Crystal	Symmetry	System	Functional	Remark	Result
monoclinic HfO2	P21/c	F on O's site next to In on Hf's site, charge -1, spin 1/2, on the O site with 3 Hf at a mean 2.08 Å, about C1 symmetry, nucleus: O with 3 Hf at 2.11 to 2.20 Å and 1 In at 2.29 Å, 2.29 Å from the atom with the most spin	DD-PBE0 on HSE06 geometries	this charge is never the stable one	isotropic ¹⁷O HFCC -44.1 MHz; anisotropic part b of the ¹⁷O hyperfine interaction (A∥ = a_iso + 2b) -3.20 MHz; nuclear quadrupole coupling constant of ¹⁷O 0.61 MHz; Voronoi spin population of the atom 0.036 electrons
ordered Hf0.5Zr0.5O2	Pc	Mg on the Hf site next to a H interstitial defect, polar orthorhombic phase, Hf and Zr in alternate (001) planes, charge 0, spin 1/2, about C1 symmetry, nucleus: O with 1 Mg at 2.10 Å, 1 Hf at 2.27 Å and 1 Zr at 2.27 Å, with the most spin	PBEsol on HSE06 geometries	this charge is never the stable one	isotropic ¹⁷O HFCC -24.3 MHz; anisotropic part b of the ¹⁷O hyperfine interaction (A∥ = a_iso + 2b) -91.5 MHz; nuclear quadrupole coupling constant of ¹⁷O -9.76 MHz; Voronoi spin population of the atom 0.622 electrons
beta-gallium sesquioxide	-	Tc on the Ga site, charge +3, spin 1/2, on the Ga site with 4 O at a mean 1.84 Å, about Cs symmetry, nucleus: O with 1 Tc at 1.75 Å and 1 Ga at 2.18 Å, 1.75 Å from the atom with the most spin	DD-PBE0 on HSE06 geometries	-	isotropic ¹⁷O HFCC -3.08 MHz; anisotropic part b of the ¹⁷O hyperfine interaction (A∥ = a_iso + 2b) -12.5 MHz; nuclear quadrupole coupling constant of ¹⁷O 3.41 MHz; Voronoi spin population of the atom 0.048 electrons
monoclinic ZrO2	P21/c	Ta on Zr's site next to Y on Zr's site, charge +1, spin 1/2, about C1 symmetry, nucleus: O with 1 Ta at 1.91 Å, 1 Zr at 2.22 Å and 1 Y at 2.23 Å, 2.86 Å from the atom with the most spin	r²SCAN on HSE06 geometries	in a test radical the isotropic part was over 25% off the all-electron value	isotropic ¹⁷O HFCC -7.28 MHz; anisotropic part b of the ¹⁷O hyperfine interaction (A∥ = a_iso + 2b) -6.69 MHz
zirconium(IV) silicate	I41/amd	P on the Si site, charge 0, spin 1/2, about Cs symmetry, nucleus: O with 1 P at 1.55 Å and 2 Zr at 2.24 to 2.35 Å, 4.35 Å from the atom with the most spin, mean of 2 alike	PBEsol on HSE06 geometries	this charge is never the stable one; not a gapped ground state in this method	isotropic ¹⁷O HFCC -5.28 MHz; anisotropic part b of the ¹⁷O hyperfine interaction (A∥ = a_iso + 2b) -0.14 MHz; nuclear quadrupole coupling constant of ¹⁷O -5.15 MHz; Voronoi spin population of the atom 0.003 electrons
disilicon dinitride oxide	Cmc21	Al on the Si site next to an O-on-N antisite, charge -1, spin 1/2, about C1 symmetry, nucleus: O with 2 Si at 1.62 to 1.63 Å, 3.54 Å from the atom with the most spin	r²SCAN on HSE06 geometries	this charge is never the stable one; in a test radical the isotropic part was over 25% off the all-electron value	isotropic ¹⁷O HFCC -9.23 MHz; anisotropic part b of the ¹⁷O hyperfine interaction (A∥ = a_iso + 2b) -1.58 MHz
low quartz (silicon(IV) oxide)	-	Hf on the Si site next to a Cu interstitial defect, charge 0, spin 1/2, about C1 symmetry, nucleus: O with 2 Si at 1.63 to 1.64 Å and 1 Cu at 2.14 Å, 2.14 Å from the atom with the most spin	DD-PBE0 on HSE06 geometries	this charge is never the stable one	isotropic ¹⁷O HFCC -23.1 MHz; anisotropic part b of the ¹⁷O hyperfine interaction (A∥ = a_iso + 2b) -1.98 MHz; nuclear quadrupole coupling constant of ¹⁷O -5.31 MHz; Voronoi spin population of the atom 0.017 electrons
wurtzite zinc monoxide	P63mc	Pd on the Zn site, charge +2, spin 1, about C3v symmetry, nucleus: O with 3 Zn at 2.00 to 2.01 Å and 1 Pd at 2.01 Å, 2.01 Å from the atom with the most spin	HSE06 hybrid DFT	-	isotropic ¹⁷O HFCC -0.54 MHz; anisotropic part b of the ¹⁷O hyperfine interaction (A∥ = a_iso + 2b) 1.73 MHz; nuclear quadrupole coupling constant of ¹⁷O -5.19 MHz; asymmetry parameter of the electric-field-gradient (EFG) tensor 0.00; Voronoi spin population of the atom -0.024 electrons; p-orbital spin population in the atom's PAW sphere -0.017 electrons
A-lanthanum sesquioxide	-	C on the O site, charge 0, spin 1, on the O site with 6 La at a mean 2.73 Å, about C2h symmetry, nucleus: O with 4 La at 2.34 to 2.44 Å, 5.08 Å from the atom with the most spin, mean of 2 alike	PBEsol on HSE06 geometries	-	isotropic ¹⁷O HFCC -1.22 MHz; anisotropic part b of the ¹⁷O hyperfine interaction (A∥ = a_iso + 2b) -0.68 MHz; nuclear quadrupole coupling constant of ¹⁷O -0.50 MHz; Voronoi spin population of the atom 0.008 electrons
alpha-quartz germanium(IV) oxide	P3121	Mg on the Ge site, charge +2, spin 2, about C1 symmetry, nucleus: O with 1 Ge at 1.82 Å and 1 Mg at 2.13 Å, 3.07 Å from the atom with the most spin, mean of 3 alike	PBEsol on HSE06 geometries	a lower, rearranged state exists; the ground state is unsure; another electronic state than HSE06's	isotropic ¹⁷O HFCC -6.99 MHz; anisotropic part b of the ¹⁷O hyperfine interaction (A∥ = a_iso + 2b) -22.2 MHz; nuclear quadrupole coupling constant of ¹⁷O -8.05 MHz; Voronoi spin population of the atom 0.754 electrons
magnesium monoxide	Fm-3m	B on the Mg site next to the O vacancy, charge 0, spin 1/2, about Cs symmetry, nucleus: O with 6 Mg at 2.05 to 2.12 Å, 4.18 Å from the atom with the most spin, mean of 2 alike	r²SCAN on HSE06 geometries	in a test radical the isotropic part was over 25% off the all-electron value	isotropic ¹⁷O HFCC -24.1 MHz; anisotropic part b of the ¹⁷O hyperfine interaction (A∥ = a_iso + 2b) -2.38 MHz
α-aluminum(III) oxide	-	Ag on the Al site, charge -1, spin 1/2, about C1 symmetry, nucleus: O with 3 Al at 1.83 to 1.97 Å and 1 Ag at 2.17 Å, 2.17 Å from the atom with the most spin	HSE06 hybrid DFT	-	isotropic ¹⁷O HFCC -59.0 MHz; anisotropic part b of the ¹⁷O hyperfine interaction (A∥ = a_iso + 2b) -23.7 MHz; nuclear quadrupole coupling constant of ¹⁷O 2.31 MHz; asymmetry parameter of the electric-field-gradient (EFG) tensor 0.78; Voronoi spin population of the atom 0.135 electrons; integrated s spin density inside the atomic PAW sphere 0.008 electrons
cubic diindium trioxide	-	Cd on the In site, charge +1, spin 1, on the In site with 6 O at a mean 2.19 Å, about C2 symmetry, nucleus: O with 1 Cd at 2.15 Å and 3 In at 2.18 to 2.21 Å, 2.84 Å from the atom with the most spin, mean of 2 alike	DD-PBE0 on HSE06 geometries	a lower, rearranged state exists	isotropic ¹⁷O HFCC -6.54 MHz; anisotropic part b of the ¹⁷O hyperfine interaction (A∥ = a_iso + 2b) -8.89 MHz; nuclear quadrupole coupling constant of ¹⁷O -2.29 MHz; Voronoi spin population of the atom 0.105 electrons
hafnium(IV) silicate	I41/amd	B on the Si site next to P on the Si site, charge +1, spin 1/2, about Cs symmetry, nucleus: O with 1 B at 1.62 Å and 2 Hf at 2.32 to 2.36 Å, with the most spin	r²SCAN on HSE06 geometries	in a test radical the isotropic part was over 25% off the all-electron value	isotropic ¹⁷O HFCC -95.5 MHz; anisotropic part b of the ¹⁷O hyperfine interaction (A∥ = a_iso + 2b) -114 MHz
tetragonal strontium titanium trioxide	I4/mcm	Mo on the Ti site, charge +1, spin 1/2, about C1 symmetry, nucleus: O with 1 Ti at 1.91 Å, 1 Mo at 2.02 Å and 2 Sr at 2.71 to 2.74 Å, 2.02 Å from the atom with the most spin	HSE06 hybrid DFT	some of the distortion may be the host's own	isotropic ¹⁷O HFCC 1.82 MHz; anisotropic part b of the ¹⁷O hyperfine interaction (A∥ = a_iso + 2b) -4.56 MHz; nuclear quadrupole coupling constant of ¹⁷O -1.81 MHz; asymmetry parameter of the electric-field-gradient (EFG) tensor 0.21; Voronoi spin population of the atom 0.038 electrons; p-orbital spin population in the atom's PAW sphere 0.013 electrons